Simulation summary

Cu2AlSb [#31], uniaxial [001] strain of +1.5% | DFT-PBE | largest Al–ligand distance in the first coordination shell: 2.645 angstrom | average transverse strain: -0.725 %
HfZrTiN3 [#156] | SevenNet-l3i5 (machine-learned potential) (remark: without LO-TO splitting) | highest phonon wavenumber at q = 0 (without LO–TO splitting): 551 cm-1